Simulation summary

DFT (PBEsol) run on W2SiGe (#47) (remark: doubtful: it includes the strain energy of another functional's geometry) finished: ΔEf = 0.31 eV atom⁻¹
DFT (PBE) run on Zr2PtNiGe2 (#115) finished: ΔEf = -0.88 eV atom⁻¹
PET-MAD-S 1.6 (machine-learned potential) run on CuSe (#225) finished: ΔEf = -0.09 eV atom⁻¹; vs experimental value: CuSe (α, P63/mmc): formation enthalpy = -39.5 kJ/mol (298 K)
DFT (PBEsol) run on Ge4SSe2Te (#6) (remark: doubtful: it includes the strain energy of another functional's geometry) finished: ΔEf = -0.16 eV atom⁻¹
DFT (PBEsol) run on Cu2FeGeS4 (I-42m) finished: ΔEf = -0.36 eV atom⁻¹
DFT (PBE) run on Ag3In (#65) (remark: doubtful: it includes the strain energy of another functional's geometry) finished: ΔEf = 0.10 eV atom⁻¹
RPBE run on NaLaRu2O6 (#121) (remark: doubtful: it includes the strain energy of another functional's geometry) finished: ΔEf = -1.53 eV atom⁻¹
SCAN run on InGa5As6 (#156) (remark: doubtful: it includes the strain energy of another functional's geometry) finished: ΔEf = -0.34 eV atom⁻¹
DFT (PBEsol) run on HfZrMo2N4 (#25) finished: ΔEf = -1.20 eV atom⁻¹
PET-OMAD-S (machine-learned potential) run on RhHgPb4 (#97) finished: ΔEf = 0.01 eV atom⁻¹
SevenNet-l3i5 (machine-learned potential) run on Ge5Si7 (P3m1) finished: ΔEf = 0.01 eV atom⁻¹
DFT-LDA run on ZrSnO4, sheet finished: ΔEf = -2.61 eV atom⁻¹
DFT (PBEsol) run on PtNiCu2 (#160) finished: ΔEf = -0.01 eV atom⁻¹
r2SCAN meta-GGA run on Cu2ClBr (P3m1) finished: ΔEf = -0.48 eV atom⁻¹
DFT (PBEsol) run on CdHg5Sb4 (#111) finished: ΔEf = 0.20 eV atom⁻¹
r2SCAN+D3(BJ) run on AlB5N5P (#156) finished: ΔEf = -0.56 eV atom⁻¹
MACE-MPA-0 (machine-learned potential) run on ScInTe2Se (#10) finished: ΔEf = -0.75 eV atom⁻¹
rSCAN run on Mn3Co4Ni (#38) (remark: doubtful: it includes the strain energy of another functional's geometry) finished: ΔEf = 0.37 eV atom⁻¹
SevenNet-0+D3(BJ) (machine-learned potential) run on GeSiN2O (#9) finished: ΔEf = -1.20 eV atom⁻¹
WC run on Mn6RuPtC2 (P4/mmm) (remark: doubtful: it includes the strain energy of another functional's geometry) finished: ΔEf = -0.07 eV atom⁻¹
DFT (PBE) run on Cu2CdZnO4 (#123) finished: ΔEf = -0.68 eV atom⁻¹
LAK run on ZrNbSi4 (#38) (remark: doubtful: it includes the strain energy of another functional's geometry) finished: ΔEf = -0.40 eV atom⁻¹
SevenNet-l3i5 (machine-learned potential) run on ZrTiS4 (#11) finished: ΔEf = -1.30 eV atom⁻¹
DFT (PBE) run on YAlO3 (#155) finished: ΔEf = -3.08 eV atom⁻¹; vs experimental value: YAlO3 (perovskite, Pnma): formation enthalpy = -1813.4 kJ/mol (298 K)